We ran PBEsol on PdPtS₂ [Pmm2, #25] and found that its formation energy is -0.4 eV atom⁻¹. When Hf₂ZrSn₃N₈ [C2/m, #12] is calculated with LDA (remark: doubtful: it includes the strain energy of another functional's geometry), the formation energy is -1.0 eV atom⁻¹. When a sheet of CoSO [P3m1] (1 layer) is calculated with PBE+D3(BJ), the formation energy is -0.4 eV atom⁻¹. When ordered TiSi₀.₅Ge₀.₅ [Pmmm, #47] is calculated with PET-MAD-S 1.6 (machine-learned potential), the formation energy is -0.5 eV atom⁻¹. We ran PBEsol on Zr₈C₃N₅ [Cmm2, #35] (remark: doubtful: it includes the strain energy of another functional's geometry) and found that its formation energy is -1.6 eV atom⁻¹. When a 2D sheet of HfSn₂SSe₅ [Cm, #8] (1-layer) is calculated with PBE+D3(BJ), the formation energy is -0.6 eV atom⁻¹. When Zn4HfSnO8 [F-43m] is calculated with PBE (remark: doubtful: it includes the strain energy of another functional's geometry), the formation energy is -1.8 eV atom⁻¹. We ran PBE+D3(BJ) on ordered Hf₀.₅Zr₀.₅Cl₄ [P2, #3] and found that its formation energy is -2.0 eV atom⁻¹.